{"formula": "Mg5Ag2Ga2", "sg": "C2/m", "xc": "r2SCAN", "elastic constant (C46) [GPa]": 5.3}